First-principles data

interstitial C near the interface of SiO2 on 4H-SiC(1-100), 1.1 Å into the amorphous SiO2 from interface 1, bonded to 1 C + 1 O at charge +2, bonded to 1 O + 2 Si at charge -2 | HSE06 (remark: one site in one model; includes a wider rearrangement of the stack; this method missed its lab check) | E_vert(0 → -1) − EV in 4H-SiC: 3.50 eV | Franck-Condon relaxation energy in charge state -1 after the vertical transition from 0: 0.95 eV | E_vert(-1 → 0) − EV in 4H-SiC: 1.58 eV | Franck-Condon relaxation energy in charge state 0 after the vertical transition from -1: 0.96 eV | ΔQ (0/-1): 1.3 amu^½ Å